Simulation summary

According to PBEsol, Lu2Ni2In intermetallic (P4/mbm, tetragonal) (DFT-r2SCAN optimised crystal structure) has a resistivity–mean free path product for transport along a, constant-λ approximation of 16.6 ×10⁻¹⁶ Ω m², a (ρ₀λ)_c, constant mean free path of 12.4 ×10⁻¹⁶ Ω m² and a resistivity times electron mean free path (same λ for all states, from the directional mean of the conductivity) of 15.0 ×10⁻¹⁶ Ω m².
At the HSE06-D3(BJ)//r2SCAN+rVV10 with a CCSD(T) cluster correction level, the etch step (*O)2SiF2 + CH3F(g) → (*O)SiF3 + *OCH3 (CH3F breaking the Si-O back bond; once the site has reacted with 1 HF) on hydroxylated α-cristobalite SiO2(101) (4.9 OH/nm², single silanols) (cell area 1.63 nm²) (remark: r2SCAN+rVV10 missed its lab check on barriers) shows a reaction barrier measured from the adsorbed initial state of 2.88 eV, a transition-state energy minus the sum of the isolated reactant energies of 2.46 eV and a reverse barrier of 2.72 eV.